laitakarite (Bi4Se2S), neutral Bi_Se defect, 28-atom supercell, referenced to the pure elements | rVV10 | formation energy: 0.98 eV
Al2Ge2O7 [P21/m, no. 11], neutral v_Ge defect (site 1 of 2), 44-atom supercell, referenced to the pure elements | MS-B86bl (remark: doubtful: it includes the strain energy of another functional's geometry) | formation energy: 8.02 eV
CoAl3 [P42/mnm], neutral Co vacancy, 32-atom cell, Al-rich | DFT (LDA) (remark: doubtful: it includes the strain energy of another functional's geometry) | formation energy: 0.57 eV
Ga5AlAs6 [P31m, no. 157], neutral Ga_As defect (site 2 of 3), 36-atom supercell, referenced to the pure elements | SOGGA (remark: doubtful: it includes the strain energy of another functional's geometry) | formation energy: 2.14 eV
Ga6P2As3Sb [Pmm2, no. 25], neutral P_i defect, 24-atom supercell, referenced to the pure elements | DFT (r2SCAN) | formation energy: 3.22 eV
Ba3SrMg4 [P4/mmm, no. 123], neutral Ba_Mg defect (14-fold site), 32-atom supercell, referenced to the pure elements | PET-OMAD-S (machine-learned potential) | formation energy: 0.43 eV
Zr8CN7 [P4/mmm, no. 123], neutral v_N defect (site 3 of 4), 32-atom supercell, referenced to the pure elements | r²SCAN+SOC (remark: doubtful: it includes the strain energy of another functional's geometry) | formation energy: 3.72 eV
PtAuAg2 [Pmm2, no. 25], neutral v_Ag defect (next to 6 Ag, 2 Au and 4 Pt), 32-atom supercell, referenced to the pure elements | DFT-PBEsol | formation energy: 1.26 eV
Ga4AsSb3 [P-4m2, no. 115], neutral As_i defect, 32-atom supercell, referenced to the pure elements | DFT-PBEsol | formation energy: 2.36 eV
NbAuAl [P63/mmc, no. 194], neutral v_Au defect, 36-atom supercell, referenced to the pure elements | DFT (r2SCAN) | formation energy: 2.32 eV
Hf3GaC2 [P63/mmc, no. 194], neutral N_i defect, 36-atom supercell, referenced to the pure elements | MACE-MPA-0 (machine-learned potential) | formation energy: -0.83 eV
CoPd2Ni9 [P4/mmm, no. 123], neutral v_Ni defect (site 2 of 4), 48-atom supercell, referenced to the pure elements | PET-OMat-S (machine-learned potential) | formation energy: 1.21 eV
Nb4InSiC2 [P-6m2, no. 187], neutral v_In defect, 32-atom supercell, referenced to the pure elements | r²SCAN+SOC (remark: doubtful: it includes the strain energy of another functional's geometry) | formation energy: 2.38 eV
TiNbMo2N4 [P-6m2, no. 187], neutral v_Nb defect, 32-atom supercell, referenced to the pure elements | DFT-PBEsol | formation energy: 4.10 eV
LiOsCl6 [C2/m], neutral Li-on-Os antisite, 32-atom cell, from the pure elements | rVV10 | formation energy: 1.68 eV
CdZn2STe2 [C222, no. 21], neutral v_Zn defect, 24-atom supercell, referenced to the pure elements | hybrid DFT (HSE06) (remark: doubtful: it includes the strain energy of another functional's geometry) | formation energy: 2.52 eV